First-principles data

## solid Er(bipy)(C8H4F3O3)3 (C8H4F3O3 has SMILES O=C(C=C([O-])C(F)(F)F)c1ccco1), ordered model of a disordered molecular solid, P21/c symmetry, primitive-cell Z = 4
rev-vdW-DF2 results
average Er-O bond distance: 2.303 Å
average Er-N bond distance: 2.508 Å
closest approach of oxygen and hydrogen atoms in different molecules: 2.30 Å
closest approach of carbon and hydrogen atoms in different molecules: 2.58 Å
closest approach of oxygen and carbon atoms in different molecules: 2.94 Å
closest approach of erbium and carbon atoms in different molecules: 4.26 Å